DFT results

Task: estimate the PBE0 result for GdFeO3 [Pnma] (remark: the highest polar mode's).
Answer: zone-center TO phonon frequency 544 cm⁻¹

Task: estimate the GGA-PBE result for InAs.
Answer: zone-center TO phonon frequency 199 cm⁻¹
In the lab, it shows a zone-centre TO phonon of 27.1 meV (300 K).

Q: What does GGA-PBE give for Li2GeO3 [Cmc21] (remark: the highest polar mode's)?
A: The zone-center TO phonon frequency is 765 cm⁻¹.

Q: What does BEEF-vdW give for alpha-Sn [Fd-3m]?
A: The zone-center TO phonon frequency is 168 cm⁻¹ and the LO phonon frequency at Γ is 168 cm⁻¹.
Experimentally, it has a zone-centre TO phonon of 5.897 THz, or 196.7 cm⁻¹ (α (diamond)) and a zone-centre LO phonon of 197 cm⁻¹ (α-Sn, diamond structure, degenerate with TO).

Task: estimate the rev-vdW-DF2 result for galena (PbS) [Fm3̄m, no. 225].
Answer: zone-center TO phonon frequency 66.5 cm⁻¹
Measurements on it find a zone-centre TO phonon of 65 cm⁻¹ (cubic).

Q: What does HSE give for orthorhombic Cs₂SO₄ (remark: the highest polar mode's)?
A: The zone-center TO phonon frequency is 1156 cm⁻¹.

Task: estimate the r²SCAN result for inverse spinel NiFe₂O₄ [Imma, no. 74] (remark: the highest polar mode's).
Answer: zone-center TO phonon frequency 664 cm⁻¹

Task: estimate the rev-vdW-DF2 result for B1 BaO.
Answer: zone-center TO phonon frequency 101 cm⁻¹
As measured, BaO (Fm-3m) has a zone-centre TO phonon of 146 cm⁻¹.

Task: estimate the PBE+D3 result for portlandite Ca(OH)₂ (remark: the highest polar mode's).
Answer: zone-center TO phonon frequency 3696 cm⁻¹

Task: estimate the PET-OMAD, harmonic, on a structure that the potential relaxed and DFT didn't result for B1 AgBr.
Answer: zone-center TO phonon frequency 89.5 cm⁻¹
Measurements on AgBr (Fm-3m) find a zone-centre TO phonon of 79.5 cm⁻¹ (290 K).

Task: estimate the HSE06+D3 result for pyrope (Mg₃Al₂Si₃O₁₂) (remark: the highest polar mode's).
Answer: zone-center TO phonon frequency 1003 cm⁻¹

Task: estimate the revPBE result for anatase TiO₂ (remark: the highest polar mode's).
Answer: zone-center TO phonon frequency 381 cm⁻¹

Task: estimate the PBE+D3 result for rocksalt RbI.
Answer: zone-center TO phonon frequency 76.5 cm⁻¹
Measurements on it find a zone-centre TO phonon of 75 cm⁻¹ (infrared reflectivity oscillator fit).

Q: What does GGA-PBEsol give for zincblende HgTe?
A: The zone-center TO phonon frequency is 109 cm⁻¹.
In the lab, it shows a zone-centre TO phonon of 118 cm⁻¹ (300 K).

Q: What does SCAN give for γ-CuI [F4̄3m, no. 216]?
A: The zone-center TO phonon frequency is 125 cm⁻¹.
When CuI (F-43m) is measured, the zone-centre TO phonon is 133 cm⁻¹ (zincblende, 40 K).

Task: estimate the r2SCAN+rVV10 result for ZnSe.
Answer: zone-center TO phonon frequency 209 cm⁻¹
Measurements on it find a zone-centre TO phonon of 213 cm⁻¹ (cubic, 298 K, Raman scattering).